DFT results

- a (100) superlattice of anatase TiO2 and GeO2, 3 and 1 cation planes in turn, stress-free, space group Pmma: r²SCAN+rVV10 (remark: not checked against measurements) oxygen character of the valence-band-edge states 0.97, Ti contribution to the conduction band minimum 0.98
- (Ga, Ta) co-doped SrZrO$_{3}$ perovskite (1 Ga and 1 Ta on Zr sites per 8 f.u.), lowest arrangement found, stress-free, space group P-1: r²SCAN+rVV10 (remark: not checked against measurements) oxygen character of the valence-band-edge states 0.96, Zr contribution to the conduction band minimum 0.45, Ta contribution to the conduction band minimum 0.42, O contribution to the conduction band minimum 0.08
- perovskite BaTiO3 with 1 K for Ba and 1 Ta for Ti in 8 formula units, one quasi-random cell, stress-free, space group Cm: r²SCAN+rVV10 (remark: not checked against measurements) oxygen character of the valence-band-edge states 0.99, Ti contribution to the conduction band minimum 0.77, Ta contribution to the conduction band minimum 0.14, O contribution to the conduction band minimum 0.08